Computed values

Crystal & Symmetry & Method & Result \\
\hline
Nd3GdAl4O12 & Pm, No. 6 & HSE06, on the structure from r2SCAN & electronic permittivity 4.03 \\
KZnP & P63/mmc, No. 194 & r2SCAN+rVV10 & formation energy -0.58 eV/atom \\
MgGaAlON2 & Cmc21, No. 36 & r²SCAN & formation energy -1.59 eV/atom \\
Ni2Pt5O12 & P2/m, No. 10 & r2SCAN+U & mean surface energy of the equilibrium shape 0.87 J/m²; share of the equilibrium shape on its main form of face 51 %; flatness of the equilibrium shape 3.18; elongation of the equilibrium shape 1.05; sphericity of the equilibrium shape 0.74; formation energy of a 5 nm particle -0.641 eV per atom \\